Task: estimate the GGA-PBEsol result for a slab model of the (10-10) surface of tantalum hemicarbide (about 8 Å thick, with niobium in place of the outermost tantalum).
Answer: E_vac − E_F 3.33 eV

Q: What does GGA-PBEsol give for the (11-20) surface of ScIn3C3 [P-6m2] (3.8 Å film)?
A: The E_vac − E_F is 4.04 eV.

Q: What does LDA give for a (001)-oriented surface of Ta3Ge4Si2 [C2, monoclinic] (thickness t = 6.7 Å)?
A: The E_vac − E_F is 4.59 eV.

Task: estimate the GGA-PBE result for the (10-11) surface of rhombohedral Bi [R-3m] (14.8 Å film).
Answer: E_vac − E_F 4.23 eV
As measured, Bi (R-3m) has a work function of 4.23 eV (photoelectric).

Q: What does GGA-PBE give for a slab model of the (001) surface of CuAuSn (approximately 13 Å thick)?
A: The E_vac − E_F is 4.57 eV.

Task: estimate the PBE+rVV10L result for the (100) surface of PdNiGe2 [Pmn21] (3.6 Å film).
Answer: E_vac − E_F 4.86 eV

Q: What does r²SCAN give for the neutral W_Te defect (site 5 of 6) in a sheet of WMo3Se2Te6 (periodic cell with 24 atoms) (remark: doubtful)?
A: The E_vac − E_F is 5.06 eV.

Q: What does LDA give for a 2D form of TaWS4 [Cm, monoclinic] (2L)?
A: The E_vac − E_F is 5.93 eV.

Q: What does GGA-PBEsol give for a (001)-oriented surface of MnP-type platinum silicide (thickness t = 6.0 Å)?
A: The E_vac − E_F is 4.69 eV.
When PtSi (Pnma) is measured, the work function is 4.97 eV.

Task: estimate the r²SCAN result for a (100)-oriented surface of TiTa2W3 [P2/m, monoclinic] (thickness t = 5.6 Å).
Answer: E_vac − E_F 3.84 eV

Task: estimate the GGA-PBE result for a 2D form of CuSnO2 [P4mm, tetragonal] (4L) (remark: doubtful).
Answer: E_vac − E_F 4.75 eV

Q: What does GGA-PBE give for a slab model of the (0001) surface of cobalt (about 14 Å thick, with rhodium in place of the outermost cobalt)?
A: The E_vac − E_F is 5.21 eV.